Simulation summary

With r2SCAN+U, we obtain for the NaVSi2O6 pyroxene(100) surface (terminated by a half-occupied layer of NaV over O) a sphere-integrated magnetisation of the outermost vanadium atoms of 1.43 μ_B.

Calculations on the Ca5CuO6(10-1) surface (C2/m, no. 12) (terminated by O over Ca5CuO4) with r2SCAN yield a sphere-integrated magnetisation of the outermost copper atoms of 0.58 μ_B.

Calculations on the Cu3SnF8(101) surface (C222, no. 21) (terminated by F (out of CuF2) over CuF (out of CuF2) and CuSnF4) with r2SCAN yield a sphere-integrated magnetisation of the outermost copper atoms of 0.17 μ_B.

With r2SCAN+U, we obtain for the (31-1) surface of Ca2V3O8 (C2/m) (ending in 2 O over VO) a sphere-integrated magnetisation of the outermost vanadium atoms of 0.71 μ_B.

Calculations on the Gd3RuO7(001) surface (Cmcm, no. 63) (terminated by a half-occupied layer of O over a half-occupied layer of GdRu, a half-occupied layer of O and Gd2O3) with r2SCAN yield a sphere-integrated magnetisation of the outermost gadolinium atoms of 6.82 μ_B and a sphere-integrated magnetisation of the outermost ruthenium atoms of 1.44 μ_B.

Calculations on the Ba2CoMoO6(100) surface (Fm-3m, no. 225) (terminated by a half-occupied layer of Ba over O) with r2SCAN+U yield a sphere-integrated magnetisation of the outermost cobalt atoms of 2.53 μ_B.

With r2SCAN+rVV10, we obtain for the half-Heusler YbPdBi(100) surface (terminated by a half-occupied layer of Pd over YbBi) a sphere-integrated magnetisation of the outermost ytterbium atoms of 0.36 μ_B.

Calculations on the (111) facet of Ni2TiO4 (nickel orthotitanate) (Fd-3m, no. 227) (terminated by a half-occupied layer of Ni over 4 O) with r2SCAN+U yield a sphere-integrated magnetisation of the outermost nickel atoms of 1.53 μ_B.

Calculations on the Co3Ni7(11-2) surface (C2/m, no. 12) (terminated by Co3Ni7 over Co3Ni7) with r2SCAN yield a sphere-integrated magnetisation of the outermost cobalt atoms of 2.05 μ_B and a sphere-integrated magnetisation of the outermost nickel atoms of 0.83 μ_B.

With r2SCAN, we obtain for the (110) surface of SrTiVO5 (C2/c) (ending in O over SrV) a sphere-integrated magnetisation of the outermost vanadium atoms of 0.05 μ_B.

With r2SCAN+U, we obtain for the (010) surface of BiMnVO5 (P-1) (ending in O over V) a sphere-integrated magnetisation of the outermost manganese atoms of 4.03 μ_B.

With r2SCAN+U, we obtain for the SrMn(CO3)2(10-14) surface (R-3, no. 148) (terminated by O over O and SrMnC2O2) a sphere-integrated magnetisation of the outermost manganese atoms of 4.22 μ_B.